DFT results

We ran r2SCAN+rVV10 on C13H12N2O4 (space group P21) and found that its hole effective mass along a is 3.8 mₑ and its hole eff. mass (b direction) is 21 mₑ.
We ran r2SCAN+rVV10 on KPbCuCl6 (space group C2) and found that its hole eff. mass (b direction) is 8.8 mₑ, its effective hole mass 18° away from the [101] direction is 20 mₑ and its effective hole mass 21° away from the [10−1] direction is 47 mₑ.